Crystal	Symmetry	Method	Net magnetic moment [μB/atom]
AlCo8Zr3	P3m1	r2SCAN	0.00
EuPdI4O12	P1	r2SCAN	0.39
SrCuIrO6	C2	r2SCAN	0.00
EuBi2O6	P-31m	r2SCAN	0.00
ScBaGe	P4/nmm	r2SCAN	0.28
CoK2Cl2F2	C2/m	r2SCAN+U	0.43
AgCaCl4	I41md	r2SCAN+rVV10	0.17
SnIrLa4	P21/m	r2SCAN	0.00
InSr6Si2	Immm	r2SCAN	0.18
AcCu3Li4F12	Im-3	r2SCAN+U	0.10
SrCuMg(PO4)2	P-1	r2SCAN	0.00
GaMnSc	P63/mmc	r2SCAN	0.00
Nb3V3Rh2	Pmm2	r2SCAN	0.00
InTiSc2	Ama2	r2SCAN	0.68
Ca3Ge3V2O12	P-1	r2SCAN+U	0.00
ZnIr2Ca2	C2/c	r2SCAN	0.12